Calculations on orthorhombic Ag2ZnIn2S5 [C222_1] (temperature: 900, carriers: holes, doping: 19) with r2SCAN yield a longitudinal modulus, as AMSET was given it of 88 GPa.
Calculations on hexagonal ordered GaSe0.75S0.25 [P6_3mc] with r²SCAN+rVV10, averaged at 300 K yield a mean hole mass of 0.43 mₑ.
With r²SCAN, with independent particles, we obtain for Cu3Nb2O8 [P-1] (gap: own, wavelength: 193, period: 100, width: 30, height: 150) a film's refractive index n at 193 nm of 2.04 and a film's extinction coefficient k at 193 nm of 0.91.
With r2SCAN, we obtain for the orthorhombic Tc4FeAl5(015) surface [Pmmm] a work function of 4.4 eV.
Calculations on monoclinic LiInSn2Se6 [Cc] with HSEsol yield an electronic permittivity of 5.59, a lowest optical vibration at Γ of 30 cm⁻¹ and a highest vibration at Γ, with the longitudinal shift of 281 cm⁻¹.
Calculations on orthorhombic YNiAl2 [Cmcm] with r2SCAN yield a density of 4.72 g/cm³, an energy above competing phases of -39 meV/atom, a cohesive energy of 4.67 eV/atom and a states at Fermi level of 0.38 per eV per atom.
With r2SCAN, we obtain for the hexagonal SmAg2Zn3(11-22) surface [P6/mmm] a work function of 4.0 eV.
Calculations on Sr3Ge2O7 [I4/mmm] (temperature: 300, mass of: Ge, mass: 47.9) with Boltzmann equation in r²SCAN, with Ge's mass set to 47.9 yield a share of the lattice thermal conductivity that is tunnelling between modes at 300 K by the Boltzmann equation in r2SCAN, with one element's mass changed of 6.61 %, a share of the heat-carrying phonons' scattering that is by four-phonon collisions at 300 K by the Boltzmann equation in r2SCAN, with one element's mass changed of 6.3 %, a free path beyond which half of the heat is carried at 300 K by the Boltzmann equation in r2SCAN, with one element's mass changed of 29.9 nm, a lattice thermal conductivity along a at 300 K by the Boltzmann equation in r2SCAN, with one element's mass changed of 9.61 W/(m K), a lattice thermal conductivity along b at 300 K by the Boltzmann equation in r2SCAN, with one element's mass changed of 9.61 W/(m K) and a lattice thermal conductivity along c at 300 K by the Boltzmann equation in r2SCAN, with one element's mass changed of 5.37 W/(m K).
Calculations on tetragonal Os2Al3 [I4/mmm] with the Boltzmann equation for a metal (r²SCAN, scaled by Ziman's formula, with PBEsol's spin-orbit correction) yield a phonon-limited resistivity at 77 K by Ziman's formula of 3.03 μΩ cm.
With r2SCAN, we obtain for the tetragonal Zr4CN(310) surface [I4_1md] a surface energy of 2.0 J/m².
With r2SCAN, we obtain for Co2MnSn [Fm-3m] a width of the hyperbolic range of photon energy of 0.00 eV, a chroma C* of 6, a lightness L* of 74.7, a redness a* of 0.00, a yellowness b* of -6 and a least plasma energy over polarisations of 5.22 eV.
With r2SCAN, we obtain for the spinel MnCr2S4(110) surface [Fd-3m] a surface energy of 1.0 J/m².
Calculations on BaReN3 [C2/c] with HSE06 yield a calculated least direct gap of 2.92 eV.
Calculations on α-NbO2 [I4_1/a] with r²SCANh yield a formation energy of -2.8 eV per atom. As measured, NbO2 (I41/a) has a formation enthalpy of -796.2 kJ/mol, or -2.751 eV/atom (298 K).
Calculations on rhombohedral SrPb2SnTe4 [R-3m] with r²SCAN+rVV10 yield a bulk modulus of 43 GPa.
Calculations on the (010) surface of HfSb [Cmcm] with r2SCAN yield a work function of 4.5 eV.